First-principles data

1. bare Al(111) substrate, ordered monolayer of the amine C6H7N (R-NH2 → RNH2*, R = phenyl), packing density 3.63 molecules/nm², 1 per supercell: BEEF-vdW on rev-vdW-DF2 geometries (remark: not checked against measurements) work function of the uncoated surface 4.29 eV